DFT results

At the r2SCAN level, Pt₂SrSb₂ (#129) shows a bulk modulus of 97 GPa.
According to r²SCAN+rVV10, GeAs2Se4 (R-3m) has a bulk modulus of 38 GPa.
According to r2SCAN, Sr2AlSbO6 (Fm-3m) has a bulk modulus of 177 GPa.
According to r²SCAN+U, gamma-Ti₃O₅ has a bulk modulus of 190 GPa.
According to r2SCAN, pyrochlore Sc₂Si₂O₇ has a bulk modulus of 267 GPa.
At the r²SCAN+U level, MoV₂O₆ (#136) (remark: In frozen waves, with the same functional and other k-points, the mode nearest to the one at 320i cm⁻¹ lies at 347i, so that frequency is doubtful; In frozen waves, with the same functional and other k-points, the mode nearest to the one at 226 cm⁻¹ lies at 211, so that frequency is doubtful) shows a bulk modulus of 252 GPa.
At the r²SCAN+U level, VSrO₃ (#140) shows a bulk modulus of 176 GPa.
At the r2SCAN level, Ni₆MgSi₆ (#191) shows a bulk modulus of 178 GPa.
At the r2SCAN level, cubic double perovskite NbYBa₂O₆ shows a bulk modulus of 148 GPa.
At the r2SCAN level, cubic BiBaO₃ (#225) shows a bulk modulus of 121 GPa. As measured, BiBaO3 (C2/m) has a bulk modulus of 157 GPa (high-pressure X-ray diffraction).
According to r²SCAN+U, Mo₂La₂O₇ (#58) has a bulk modulus of 128 GPa.
According to r2SCAN, CaBPO5 (P3121) has a bulk modulus of 107 GPa.
At the r²SCAN+rVV10 level, AsTeSe (#12) shows a bulk modulus of 22 GPa.
According to r2SCAN, Ga3BN4 (Cm) has a bulk modulus of 217 GPa.
According to r2SCAN, Ti₄FeS₈ (#12) has a bulk modulus of 59 GPa.
At the r²SCAN+U level, YNiO3 (Pnma) (remark: In frozen waves, with the same functional and other k-points, the mode nearest to the one at 270i cm⁻¹ lies at 232i, so that frequency is doubtful; In frozen waves, with the same functional and other k-points, the mode nearest to the one at 244 cm⁻¹ lies at 233, so that frequency is doubtful) shows a bulk modulus of 185 GPa.